DFT results

## Ir2PuSi2 in P4/nmm, under uniaxial strain of +0.75% in the [110] direction
GGA-PBEsol results
remark: not the ground state
density of states within about 0.2 eV of the Fermi level: 2.127 states/eV per atom
spin polarisation near the Fermi level: 76.90 %
largest spin moment on one atom: 4.765 μB
energy relative to the unstrained cell: 0.541 meV/atom
uniaxial stress, positive in tension: 1.363 GPa

## Mn3Pd12Zr in P4/mmm
GGA-PBEsol results
formation energy: -0.36 eV per atom

## Ni3Ga in I4/mmm
PET-OMat-S (machine-learned potential) results
bulk modulus: 181 GPa

## Cl6GeK2 in I4/m
r2SCAN meta-GGA results
shear modulus (Hill average): 6.92 GPa
Young's modulus (Hill average): 18.24 GPa
elastic constant C11: 31.10 GPa
elastic constant C12: 6.79 GPa
elastic constant C13: 13.91 GPa

## AuCl3 in P21/c, at 4 GPa
HSE06+D3 results
computed band gap: 2.34 eV

## AlAsGa6Sb6 in Imm2
r2SCAN meta-GGA results
hole mass (harmonic mean over directions): 0.090 m_e

## CoNiSi2Ta2 in R-3m
r2SCAN meta-GGA results
formation energy: -0.06 eV per atom

## Bi2MgO4 in C2/m, P = 1.5 GPa
HSE06 hybrid DFT results
electron effective mass: 0.64 electron masses

## Pd2Pb in P63/mmc, +2% biaxial strain in the (0001) plane
r2SCAN meta-GGA results
volume: 18.5 Å³ per atom

## Br4GePb in C2/m
optB88-vdW results
remark: doubtful: it includes the strain energy of another functional's geometry
formation energy: -1.02 eV per atom

## Mn3Se4 in P6_3/m, NM calculation
r2SCAN meta-GGA results
density of states within about 0.4 eV of the Fermi level: 0.928 states/eV per atom
energy relative to the ferromagnetic start: 1558 meV per Mn atom

## Hf5C4As in Immm
MACE-MPA-0 (machine-learned potential) results
formation energy: -0.86 eV per atom